Calculated properties

crystal & case & functional & result \\
\hline
reactant complex of the gas-phase abstraction Ru(PhEt)(chd) + F → Ru(cyclo[C(CH2CH2)CHCHCHCHCH])(chd) + HF & doublet; PhEt: ethylbenzene, chd: 1,3-cyclohexadiene & ωB97X-D3(BJ) & C-H bond length (bond that breaks during the reaction) 1.10 angstrom; C–H Mayer BO (bond cleaved in the reaction) 0.96; r(F–H) for the bond made in the reaction 2.58 angstrom; bond order (Mayer) of the F–H bond formed on going from reactants to products 0.00 \\
the transition state of the gas-phase abstraction Al(C2H5)3 + NH2 → Al(CH3CH)(C2H5)2 + NH3 & doublet path & ωB97X-D3(BJ) & r_C–H (breaking bond) 1.38 angstrom; MBO of the breaking C–H bond 0.46; bond-forming N···H distance 1.38 angstrom; Mayer's bond order for the nascent nitrogen-hydrogen bond 0.36 \\
transition state of the gas-phase abstraction Ir(Me-amd)(CO)2 + NH2 → Ir(CH3NC(CH2)NCH3)(CO)2 + NH3 & doublet path; Me-amd: N,N'-dimethylacetamidinate & ωB97X-D3(BJ) & r_C–H (breaking bond) 1.30 angstrom; MBO of the breaking C–H bond 0.57; bond-forming N···H distance 1.30 angstrom; Mayer's bond order for the nascent nitrogen-hydrogen bond 0.49 \\
gas-phase abstraction by NH$_{2}$ from Al(CH$_{3}$CH(CH$_{3}$)O)(CH$_{3}$)$_{2}$, giving Al(CH$_{3}$C(CH$_{3}$)O)(CH$_{3}$)$_{2}$ + NH$_{3}$ & - & ωB97X-D3(BJ) & first reactant's reacting C–H bond length 1.11 angstrom; Mayer bond order of the reacting C-H bond in the first reactant 0.92; first reactant's Hirshfeld charge on aluminum 0.61 e; Hirshfeld (stockholder) charge on the carbon atom at the site of reaction in the first reactant 0.03 e \\